First-principles data

Ga on Si's site in Ni3Si [Pm-3m] (rich limits set by the pure elements or spontaneous vacancies, ignoring other compounds) was studied in r2SCAN (remark: not checked against measurements), where its dissolution energy of Ga from bulk Ga (Ni-rich) equals -1.14 eV and its dissolution energy of Ga from bulk Ga (Si-rich) equals 0.60 eV.
Palladium on the carbon site in titanium carbide [Fm-3m] (chemical-potential range limited by precipitation of the pure elements or by vacancies forming spontaneously, without other compounds as competing phases) was studied in r2SCAN (remark: not checked against measurements), where its dissolution energy of Pd from bulk Pd (Ti-rich) equals 3.67 eV and its dissolution energy of Pd from bulk Pd (C-rich) equals 4.47 eV.
An interstitial rhenium atom in tungsten mononitride [Pm-3m] was studied in r2SCAN (remark: not checked against measurements; it pushes an atom of W off its site), where its heat of solution of Re from bulk rhenium equals 1.56 eV.
Within r2SCAN, F bound to the C vacancy in zirconium carbide [Fm-3m] (F coordination: 6 Zr, incl. E_f(V_C) vs. elemental C, F source: F2 gas) (remark: not checked against measurements) is found to have an E_sol (no ZPE) of -4.02 eV and a ZPE-corrected solution energy of -4.01 eV.
Within r2SCAN, osmium on the nickel site in nickel monosilicide [Pnma] (remark: not checked against measurements) is found to have a solution energy of Os relative to bulk Os and bulk Ni of 0.33 eV.
Within r2SCAN+rVV10 on rescaled r2SCAN geometries, P bound to the Si vacancy in molybdenum disilicide [I4/mmm] (5 Mo and 9 Si around the P atom, energy to form the vacancy counted, P2 gas as the P source, removed Si placed in a pure Si reservoir) (remark: not checked against measurements; vacancy energies converge slowly with the cell's size in this crystal) is found to have an E_sol (no ZPE) of -0.84 eV and a solution energy including r2SCAN zero-point energy of -0.81 eV.
Within optB86b-vdW on r2SCAN geometries, vanadium on the aluminum site in AlMo3 [Pm-3n] (chemical-potential range limited by precipitation of the pure elements or by vacancies forming spontaneously, without other compounds as competing phases) (remark: not checked against measurements) is found to have a dissolution energy of V from bulk V (Mo-rich) of 0.21 eV and a dissolution energy of V from bulk V (Al-rich) of 1.12 eV.
Within optB86b-vdW on r2SCAN geometries, In on Ta's site in Ta4N5 [I4/m] (remark: not checked against measurements) is found to have a solution energy of In relative to bulk In and bulk Ta of 4.78 eV.
Within r2SCAN, an interstitial chlorine atom in N3Nb4 [I4/mmm] (energetically preferred site, Cl with 6 Nb and 12 N neighbors, HCl as the Cl source, H2 released) (remark: not checked against measurements) is found to have an E_sol (no ZPE) of 3.47 eV and a ZPE-corrected solution energy of 3.48 eV.
S trapped at a vacancy of Si in Ti5Si3 [P63/mcm] (S next to 9 Ti and 2 Si, including the vacancy's formation, S taken from S2 gas, removed Si referred to the pure element) was studied in r2SCAN+rVV10 on rescaled r2SCAN geometries (remark: not checked against measurements), where its E_sol (no ZPE) equals -1.64 eV and its solution energy including r2SCAN zero-point energy equals -1.61 eV.
Within DD-PBE0 on r2SCAN geometries, interstitial Ru in amorphous As2Se3 (+4 charge state, Fermi level at the middle of the gap, averaged over supercells using the most stable site in each) (remark: not checked against measurements; a learned potential made the glass; the guest binds to a flaw of the glass in some cells) is found to have an E_sol vs. isolated Ru atom of -3.62 eV.
Within r2SCAN+rVV10, one Ar atom in amorphous Ta3N5 (at one cell's lowest site, centred 2.82 Å from the nearest atom of the undisturbed glass, closest contact Ar to N 2.90 Å) (remark: not checked against measurements; a learned potential made the glass) is found to have a dissolution energy (referenced to the free gas, negative if favorable) of 0.08 eV and a zero-point energy (ZPE) contribution to the energy of solution of 0.02 eV.
Vanadium on the silicon site in nickel disilicide [Fm-3m] (chemical-potential range limited by precipitation of the pure elements or by vacancies forming spontaneously, without other compounds as competing phases) was studied in PBEsol on r2SCAN geometries (remark: not checked against measurements), where its dissolution energy of V from bulk V (Ni-rich) equals -0.14 eV and its dissolution energy of V from bulk V (Si-rich) equals 0.54 eV.
an extra Ge atom in amorphous TiO2 (charge +4, Fermi level at mid-gap, mean over cells' lowest sites) was studied in DD-PBE0 on r2SCAN geometries (remark: not checked against measurements; a learned potential made the glass), where its E_sol vs. isolated Ge atom equals -7.18 eV.
Within PBEsol on r2SCAN geometries, interstitial Ir in ZrSi2 [Cmcm] (remark: not checked against measurements) is found to have a heat of solution of Ir from bulk iridium of -0.85 eV.
Within r2SCAN+rVV10 on r2SCAN geometries, interstitial La in amorphous Al3O3N (+3 charge state, Fermi level at the middle of the gap, averaged over supercells using the most stable site in each) (remark: not checked against measurements; a learned potential made the glass) is found to have an incorporation energy with respect to bulk La of -2.28 eV and an E_sol vs. isolated La atom of -6.50 eV.